1. V3Ca2O8 in C2/m, No. 12: r2SCAN+U and HSE06 electronic permittivity 4.33, ionic permittivity 16.4, refractive index 2.08, birefringence 0.389, reflectance below the gap 0.123, electronic polarisability 19.7 Å³ per formula unit
2. C10H10O6 in P-1, No. 2: HSE06 hybrid DFT electronic permittivity 2.67, refractive index 1.63, birefringence 0.332, reflectance below the gap 0.058, electronic polarisability 19.1 Å³ per formula unit
3. BiLaO2Te in I4mm, No. 107: r2SCAN meta-GGA electronic permittivity 9.16, ionic permittivity 80.3, refractive index 3.03, birefringence 0.393, reflectance below the gap 0.253, electronic polarisability 18.6 Å³ per formula unit
4. defect antifluorite CoLi6O4: r2SCAN+U and HSE06 electronic permittivity 3.02, ionic permittivity 5.47, refractive index 1.74, birefringence 0.040, reflectance below the gap 0.073, electronic polarisability 9.38 Å³ per formula unit
5. Ag2VO(P2O7) in P21/c: HSE06 hybrid DFT electronic permittivity 3.34, refractive index 1.83, birefringence 0.057, reflectance below the gap 0.086, electronic polarisability 17.1 Å³ per formula unit
6. FeAsSe in P21/c: r2SCAN meta-GGA electronic permittivity 23.0, ionic permittivity 10.4, refractive index 4.80, birefringence 0.062, reflectance below the gap 0.429, electronic polarisability 9.89 Å³ per formula unit
7. Sr3BaGe2 in Pmc21, No. 26: r2SCAN meta-GGA electronic permittivity 13.9, ionic permittivity 15.2, refractive index 3.72, birefringence 0.196, reflectance below the gap 0.333, electronic polarisability 40.8 Å³ per formula unit
8. MnNiMg14O16 in Pmmm, No. 47: r2SCAN+U and HSE06 electronic permittivity 3.23, ionic permittivity 7.11, refractive index 1.80, birefringence 0.037, reflectance below the gap 0.081, electronic polarisability 30.6 Å³ per formula unit
9. V2MgO4 in C2/c, No. 15: r2SCAN+U and HSE06 electronic permittivity 4.50, ionic permittivity 8.68, refractive index 2.12, birefringence 0.106, reflectance below the gap 0.129, electronic polarisability 9.56 Å³ per formula unit
10. elpasolite ScNaK2F6 in Fm-3m, No. 225: r2SCAN meta-GGA (remark: has imaginary modes) electronic permittivity 2.03, refractive index 1.43, birefringence 0.000, reflectance below the gap 0.031, electronic polarisability 9.17 Å³ per formula unit, highest polar longitudinal frequency 584 cm-1
11. ν-DyBO3: r2SCAN meta-GGA electronic permittivity 3.39, ionic permittivity 8.20, refractive index 1.84, birefringence 0.118, reflectance below the gap 0.088, electronic polarisability 5.85 Å³ per formula unit
12. LaAsO3 in P21/c, No. 14: HSE06 hybrid DFT electronic permittivity 3.99, refractive index 2.00, birefringence 0.081, reflectance below the gap 0.111, electronic polarisability 9.03 Å³ per formula unit
13. BeCsF3 in Pnma, No. 62: r2SCAN meta-GGA electronic permittivity 1.97, ionic permittivity 3.10, refractive index 1.40, birefringence 0.002, reflectance below the gap 0.028, electronic polarisability 5.33 Å³ per formula unit
14. CaMn4O6 in P21: HSE06 hybrid DFT electronic permittivity 4.92, refractive index 2.22, birefringence 0.338, reflectance below the gap 0.143, electronic polarisability 16.6 Å³ per formula unit
15. CrSrF5 in C2/c, No. 15: r2SCAN+U and HSE06 electronic permittivity 2.12, ionic permittivity 3.22, refractive index 1.46, birefringence 0.023, reflectance below the gap 0.034, electronic polarisability 7.11 Å³ per formula unit
16. BaVTeO6 in P-31c: r2SCAN and HSE06 electronic permittivity 3.64, ionic permittivity 8.10, refractive index 1.91, birefringence 0.244, reflectance below the gap 0.097, electronic polarisability 15.0 Å³ per formula unit